Simulation summary

| Formula | Space group | Case | Method | Remark | Result | experimental value |
|---|---|---|---|---|---|---|
| GeNi7 | Fm-3m | +1.2% biaxial strain parallel to (001) | r²SCAN | - | frequency of the lowest Γ-point optical mode (negative values denote imaginary frequencies) 121.7 cm⁻¹ | - |
| ScY2P | R-3m | - | GGA-PBEsol | - | electronic density of states near the Fermi level (within about 0.2 eV) 1.525 states/eV per atom; average Fermi velocity 1.699 10⁵ m/s; Voigt–Reuss–Hill shear modulus 24.64 GPa; Hill Young's modulus E_H 63.31 GPa; C11 98.58 GPa; C12 29.78 GPa | - |
| AlSn3Ta2 | Fmm2 | - | vdW-DF-cx | doubtful: it includes the strain energy of another functional's geometry | E_mix (ref. TaSn2 and TaAl2, both I4/mcm) 48.13 meV/atom | - |
| Co3Ni2Pd | P-6m2 | (11-20) biaxial strain, ε_∥ = -1.5%, ε_⊥ = 0 | HISS | doubtful: the cell isn't fully relaxed | electronic density of states near the Fermi level (within about 0.2 eV) 0.304 states/eV per atom; spin polarization P close to the Fermi level -20.76 %; maximum site-projected spin moment 2.058 μ_B; elastic strain energy -101.5 meV/atom; direction-averaged in-plane stress σ_ip (positive for tension) -0.782 GPa | - |
| NiRu | P-3m1 | - | GGA-PBEsol | - | electronic density of states near the Fermi level (within about 0.2 eV) 1.459 states/eV per atom; average Fermi velocity 2.737 10⁵ m/s; isotropically averaged Drude plasma energy 5.965 eV; ω_p (basal plane) 5.900 eV; Drude ħω_p (c-axis component) 6.092 eV; mean ρ_0 × λ over crystal directions 5.543 10⁻¹⁶ Ω m² | - |
| GaTi5 | Cmmm | uniaxially strained by +2% along [001] | r²SCAN | - | frequency of the lowest Γ-point optical mode (negative values denote imaginary frequencies) 165.3 cm⁻¹ | - |
| Br3KRb2 | P-3m1 | - | GGA-PBEsol | - | frequency of the lowest Γ-point optical mode (negative values denote imaginary frequencies) 46.93 cm⁻¹ | - |
| AuSn | P6/mmm | - | DFT-LDA | - | electronic density of states near the Fermi level (within about 0.2 eV) 0.496 states/eV per atom | - |
| ordered GaP0.6As0.4 | Imm2 | - | GGA-PBEsol | doubtful | static k value 13.8 | - |
| CaGe4Ir4Sr | Cmmm | - | BLYP | - | V/N 20.1 Å3/atom | - |
| CdSe | P42/mnm | +3.6% shear strain between [110] and [001] | HSE12 | - | calculated minimum vertical band gap 1.907 eV; elastic strain energy 1.575 meV/atom; shear stress component 0.464 GPa | unstrained CdSe (hexagonal, P63mc): band gap 1.7 eV |
| RhPtCu4 | P4/mmm | - | HISS | - | electronic density of states near the Fermi level (within about 0.2 eV) 0.395 states/eV per atom | - |